DFT results

compound, symmetry, case, functional, remark, result
HfSnSe2Te2, P-3m1, -2.4% strain applied along the [0001] axis, DFT (LDA), -, density of electronic states g(E) within roughly 0.2 eV on either side of the Fermi level 0.186 states/eV per atom
NbRu2Al, Fm-3m, +1.6% axial strain along [001] at fixed cross-section, DFT-PBEsol, -, density of electronic states g(E) within roughly 0.2 eV on either side of the Fermi level 0.079 states/eV per atom; strain-induced change in total energy 4.713 meV atom⁻¹; uniaxial stress σ (positive in tension) 6.487 GPa
TiTaMo2, F-43m, -, BEEF-vdW, without LO-TO splitting, highest Γ-point phonon frequency 262 cm-1
AcSCl, F-43m, "(111) biaxial strain, ε = +0.5%", PET-OMat-S (machine-learned potential), -, softest optical mode frequency at q = 0 (negative if unstable) 141.5 cm-1